tetragonal titania (space group I41/amd), anatase, shearing (001) planes in the [010] direction, other stresses allowed to relax / r²SCAN (remark: past the first instability in r2SCAN) / Ti-O bond length (most elongated bond of this type) under a shear strain of 21% 2.190 Å / Ti-O bond length (most elongated bond of this type) under a shear strain of 24.5% 2.265 Å / Ti-O bond length (most elongated bond of this type) under a shear strain of 26.2% 2.316 Å / Ti-O bond length (most elongated bond of this type) under a shear strain of 28% 2.388 Å